First-principles data

With r2SCAN ΔSCF on r2SCAN+rVV10 geometries, we obtain for a surface Si atom (bonded to 4 O, and to O of the adsorbate; 1.5 Å below the adsorbate-free surface's top heavy atom) beside intact adsorbed MeOH on SiO2 (amorphous, dried, strained and exposed Si, free OH: 1.4/nm²) (coverage 0.69 per nm²) (remark: its lab check passed, but had no case like this; one small patch, and a learned potential made the glass; the surface is metastable, as it has a lower form) a core-level Si 2p3/2 binding energy (from the vacuum level of the adsorbate-free surface, calibrated to one measured line) of 109.62 eV, a core-level Si 2p3/2 binding-energy shift (relative to the substrate's own line) of 0.80 eV, an initial-state part of the Si 2p3/2 shift (relative to the substrate's own line) of 0.95 eV and a final-state (screening) part of the Si 2p3/2 shift (relative to the substrate's own line) of -0.15 eV.
With PBEsol ΔSCF on r2SCAN+rVV10 geometries, we obtain for a Si atom (in C4H13N2Si; bonded to H and 2 N, and to Si of the surface) of the adsorbed product of the step Si-H* + SiH(NMe2)3 → Si-SiH(NMe2)2* + HNMe2 on H-covered Si(100)-p(2×1) with all dimers doubly occupied (one H per dimer Si) (coverage 0.85 per nm²) (remark: its lab check passed, but had no case like this; the product may have lower forms) a core-level Si 2p3/2 binding energy (from the vacuum level of the adsorbate-free surface, calibrated to one measured line) of 104.94 eV and a core-level Si 2p3/2 binding-energy shift (relative to the substrate's own line) of 0.95 eV.